Computed values

According to r2SCAN+rVV10, a free-standing (001) film of 4 cation layers cut from tetragonal (P42/nmc) ZrO2 (indexed on a 3.6 × 3.6 × 5.2 Å cell, bare) (remark: not checked against measurements) has a mean bond length in cation layer 1 (counted from the surface, mean of both faces) of 2.050 Å and a mean bond length in cation layer 2 (counted from the surface, mean of both faces) of 2.105 Å.
At the r2SCAN+rVV10 level, a freestanding (101)-oriented Hf0.5Zr0.5O2 thin film 6 cation layers thick, cut from the ferroelectric orthorhombic Pca2_1 phase (adsorbed OH⁻/H⁺ pairs at 1 per 37 Å² (anion on the positive face, cation on the negative), alternately stacked Hf and Zr planes, polar direction parallel to c) (remark: not checked against measurements) shows a mean bond length in cation layer 1 (counted from the polarization's positive face) of 2.076 Å, a mean bond length in cation layer 2 (counted from the polarization's positive face) of 2.169 Å, a mean bond length in cation layer 3 (counted from the polarization's positive face) of 2.151 Å, a mean bond length in cation layer 4 (counted from the polarization's positive face) of 2.141 Å, a mean bond length in cation layer 5 (counted from the polarization's positive face) of 2.134 Å and a mean bond length in cation layer 6 (counted from the polarization's positive face) of 2.071 Å.
At the r2SCAN+rVV10 level, a free-standing (101) film of 2 cation layers cut from anatase (I41/amd) TiO2 (bare) (remark: not checked against measurements) shows a mean bond length in cation layer 1 (counted from the surface, mean of both faces) of 1.914 Å.
At the r2SCAN+rVV10 level, a free-standing (001) film of 6 cation layers cut from antipolar orthorhombic (Pbca) HfO2 (indexed on a 10.0 × 5.2 × 5.0 Å cell, bare) (remark: not checked against measurements) shows a mean bond length in cation layer 1 (counted from the surface, mean of both faces) of 2.077 Å, a mean bond length in cation layer 2 (counted from the surface, mean of both faces) of 2.129 Å and a mean bond length in cation layer 3 (counted from the surface, mean of both faces) of 2.133 Å.
According to r2SCAN+rVV10, a free-standing (110) film of 10 cation layers cut from zinc blende (F-43m) AlN (indexed using lattice parameters 4.4, 4.4 and 4.4 Å, 2×2 simulation cell, 3 HF per 54 Å² added to each of the two surfaces) (remark: not checked against measurements) has a mean bond length in cation layer 1 (counted from the surface, mean of both faces) of 1.803 Å, a mean bond length in cation layer 2 (counted from the surface, mean of both faces) of 1.884 Å, a mean bond length in cation layer 3 (counted from the surface, mean of both faces) of 1.891 Å, a mean bond length in cation layer 4 (counted from the surface, mean of both faces) of 1.889 Å and a mean bond length in cation layer 5 (counted from the surface, mean of both faces) of 1.889 Å.
According to r2SCAN+rVV10, a free-standing α-Al2O3(10-10) thin film (corundum, R-3c, 12 cation layers) (planes indexed using lattice constants 4.8, 4.8, 13.0 Å, after adsorption of 9 H2O on each face of the 62 Å² cell) (remark: not checked against measurements) has a mean bond length in cation layer 1 (counted from the surface, mean of both faces) of 1.893 Å, a mean bond length in cation layer 2 (counted from the surface, mean of both faces) of 1.890 Å, a mean bond length in cation layer 3 (counted from the surface, mean of both faces) of 1.901 Å, a mean bond length in cation layer 4 (counted from the surface, mean of both faces) of 1.898 Å, a mean bond length in cation layer 5 (counted from the surface, mean of both faces) of 1.899 Å and a mean bond length in cation layer 6 (counted from the surface, mean of both faces) of 1.898 Å.
According to r2SCAN+rVV10, a free-standing rutile (P42/mnm) GeO2(100) slab with 8 cation layers (nothing adsorbed on either face) (remark: not checked against measurements) has a mean bond length in cation layer 1 (counted from the surface, mean of both faces) of 1.861 Å, a mean bond length in cation layer 2 (counted from the surface, mean of both faces) of 1.885 Å, a mean bond length in cation layer 3 (counted from the surface, mean of both faces) of 1.887 Å and a mean bond length in cation layer 4 (counted from the surface, mean of both faces) of 1.886 Å.
At the r2SCAN+rVV10 level, free-standing wz-ZnO(0001) (bulk space group P6_3mc, thickness of 6 cation layers) (2×2 lateral supercell (A = 36 Å²), F⁻ anions added on the positive polar face and H⁺ cations on the negative one, 2 per face) (remark: not checked against measurements) shows a mean bond length in cation layer 1 (counted from the polarization's positive face) of 2.020 Å, a mean bond length in cation layer 2 (counted from the polarization's positive face) of 1.975 Å, a mean bond length in cation layer 3 (counted from the polarization's positive face) of 1.972 Å, a mean bond length in cation layer 4 (counted from the polarization's positive face) of 1.971 Å, a mean bond length in cation layer 5 (counted from the polarization's positive face) of 1.972 Å and a mean bond length in cation layer 6 (counted from the polarization's positive face) of 1.956 Å.